Calculated properties

crystal	space group	case	functional	remark	result
amorphous Al2O3 on bixbyite In2O3(001)	-	O atom (bonded to 1 H at 0.97 Å and 2 Al at 1.83 to 1.90 Å; bonded to the added H; 1.7 Å into the amorphous Al2O3 from the interface) at W on In's site with added H (charge +4; at the interface) in a stack	HSE06 ΔSCF	atoms' shifts narrowly missed their lab check; one small model of the interface; includes a wider rearrangement of the stack	ΔEB(O 1s) relative to the same atom in the defect-free system 3.36 eV
a-In–Ga–Zn–O with cation ratio In:Ga:Zn = 1:3:6	-	O atom (of those within 4 Å) whose 1s level changes most at an O vacancy (charge 0)	HSE06 ΔSCF on r²SCAN geometries	not checked against measurements; a learned potential made the glass; some sites may ionize in a larger cell; some sites include a lasting rearrangement of the glass	O 1s ⟨ΔEb⟩ over 33 sites (zero at the mean O binding energy of the film without defects) -0.03 eV; ΔBE(O 1s) relative to the O mean in the defect-free film (min of 33 sites) -0.76 eV; ΔBE(O 1s) relative to the O mean in the defect-free film (max of 33 sites) 1.32 eV; dispersion (1 s.d.) of oxygen 1s core-level shifts among 33 sites 0.41 eV; average O 1s binding energy of the 3 sites bonded to 1 Ga and 2 Zn minus the average for O in the defect-free film -0.02 eV
a-In-Ga-O (cation ratio In:Ga = 1:1)	-	O atom (neighbours Ga at 1.80 Å (which has 4 O), In at 2.05 Å (5 O), In at 2.21 Å (6 O)), quenched structure 8, no defects	HSE06 ΔSCF on r²SCAN geometries	not checked against measurements; a learned potential made the glass	ΔBE(O 1s) relative to the O mean in the defect-free film -0.02 eV
a-In-Zn-O (cation ratio In:Zn = 1:2)	-	O atom (neighbours Zn at 1.92 Å (which has 4 O), Zn at 1.97 Å (4 O), Zn at 1.99 Å (4 O), In at 2.22 Å (6 O); 3.55 Å from the defect) at an O vacancy (charge 0; the missing O was bonded to 4 Zn; nearest metals Zn at 1.6 Å, Zn at 1.7 Å, Zn at 1.8 Å, Zn at 2.4 Å and Zn at 3.4 Å)	LAK ΔSCF on r²SCAN geometries	not checked against measurements; a learned potential made the glass	ΔBE(O 1s) relative to the O mean in the defect-free film 0.14 eV
monoclinic HfO2	P21/c	La on Hf's site next to Si on Hf's site, charge -1, atom: O with 3 Hf at 2.02 to 2.14 Å, 3.2 Å from the defect	r²SCAN ΔSCF	such values missed their lab check	O 1s core-level shift relative to the same site in the perfect crystal -1.19 eV; O 1s BE shift referenced to the mean over O sites in the pristine host -0.94 eV; O 1s initial-state CLS vs. the equivalent site in defect-free bulk -1.14 eV; screening contribution to the O 1s binding-energy shift with respect to the corresponding site in the pristine crystal -0.05 eV
uncovered (111) face of iridium	-	O atom (in C3NiO3; bonded to C; O-C 1.16 Å; one of 2 alike) of the adsorbed product of the step Ni(CO)4 → Ni(CO)3* + CO*, surface concentration Γ = 0.98 nm⁻²	RPBE ΔSCF on r²SCAN+rVV10 geometries	not checked against measurements; the product may have lower forms	O 1s binding energy shift relative to O bonded to C in gas-phase Ni(CO)4 (work function of the adsorbate-free surface added) -3.44 eV
Ge(100)-(2×1), with one Cl on each dimer atom	-	O atom (in O4Ru; bonded to Ru, and to 2 Ge of the surface) of reacted RuO4 (inserted into a surface bond), coverage 0.78 per nm²	PBEsol ΔSCF on r²SCAN+rVV10 geometries	not checked against measurements; other products may be lower	O 1s binding energy shift relative to O bonded to Ru in gas-phase RuO4 -2.31 eV
hydroxylated m-ZrO2(-111) at a bridging OH coverage of 4.5 nm⁻²	-	O atom (in C9H17N2O3Zr; bonded to H and O; accepting an H bond from O, donating an H bond to O) of the adsorbed product of the step O-Zr(C5H5)(NMe2)2* + O3 → O-Zr(C5H5)(NMe2)(NMeCH2-OOOH)* (earlier: ZrCp(NMe2)3 binds at O-H and loses NMe2 as HNMe2), surface concentration Γ = 0.75 nm⁻²	HSE06 ΔSCF on r²SCAN+rVV10 geometries	not checked against measurements; the product may have lower forms; less sure, as electrons probably drifted into a level that the hole pulls down	O 1s BE shift (reference: O attached to O in O3 vapor) -3.24 eV